| compound | system | method | remark | result |
|---|---|---|---|---|
| gaseous Hf(EtCp) | name: (ethylcyclopentadienyl)hafnium | ωB97X-D3(BJ) | - | Hirshfeld charge on the Hf atom 0.09 e; Hirshfeld charge on the ethylcyclopentadienyl ligand -0.09 e; Hirshfeld spin population on the Hf atom 0.82; Hirshfeld spin population on the ethylcyclopentadienyl ligand 0.18 |
| Me2S2 adsorbed on α-cristobalite SiO2(101) with 4.9 single silanols per nm² | coverage 0.61 per nm², intact | r²SCAN+rVV10 | - | shortest hydrogen bond (O-H···S, from the surface's H to the acceptor) 2.24 Å; largest change in S-S bond length on adsorption 0.016 Å |
| gaseous RhClBr2⁺ | quartet, cation of: dibromochlororhodium | ωB97X-D3(BJ) | a ground state's spin is unsure; the ion may have a lower form | Hirshfeld charge on the Rh atom 0.55 e; Hirshfeld charge on the Cl atom 0.04 e; least positive Hirshfeld charge on one Br atom 0.16 e; most positive Hirshfeld charge on one Br atom 0.25 e; Hirshfeld spin population on the Rh atom 1.59; Hirshfeld spin population on the Cl atom 0.40 |
| W(110)/m-HfO2(010)/W(110) (+5.6 O/nm²) | O atom (bonded to 1 Hf at 2.11 Å and 3 W at 2.12 to 2.18 Å; 2.8 Å from the defect's centre; 1.2 Å outside the electrode's outer plane) at a W vacancy (in the electrode's outer plane) in a stack | r²SCAN ΔSCF | atoms' shifts narrowly missed their lab check; one small model of the interface | core-level O 1s binding-energy shift (relative to the same atom without the defect) 0.86 eV |
| amorphous HfO2 with 6.7 OH/nm² | chlorotrimethylsilane adsorbed, 1.19 nm² surface unit cell | HSE06-D3(BJ)//r²SCAN+rVV10 | not checked against measurements; one patch of a glass that a learned potential made | molecular adsorption energy (negative if bound) -1.03 eV |
| amorphous In-Zn-O with In:Zn = 1:3 | O atom (neighbours Zn at 1.93 Å (which has 4 O), Zn at 1.96 Å (4 O), Zn at 2.00 Å (4 O), In at 2.26 Å (6 O)), quenched sample no. 3, free of defects, convolved with a 1 eV broadening function, energies calibrated on the observed peak of ZnO | r²SCAN with half a core hole | such values missed their lab check; a learned potential made the glass | onset of the O K-edge absorption (where the cross-section reaches 0.25 Mb) 532.06 eV; centroid of the O K-edge absorption (over 528 to 548 eV) 538.80 eV; peak energy of the O K-edge absorption (1st of 3 peaks) 533.9 eV; peak energy of the O K-edge absorption (2nd of 3 peaks) 535.8 eV; peak energy of the O K-edge absorption (3rd of 3 peaks) 540.4 eV |
| antiparallel-stacked SnS2 bilayer in the AbC AcB configuration | -4% in-plane biaxial strain, sites labeled bottom to top, uppercase for anions and lowercase for cations | HSE06 on r²SCAN+rVV10 geometries | not checked against measurements | computed band gap 2.19 eV |
| single interstitial Al atom in a-Ta3N5 | charge state q = +3, arithmetic mean over cells | r2SCAN | a learned potential made the glass | Bader charge of Al (at the transition state of migration) 2.48 e; net spin moment (at the transition state of migration) 0 μB; distance from Al to its nearest atom (at the transition state of migration) 1.79 Å; strain energy of the glass (at the transition state of migration) 4.38 eV |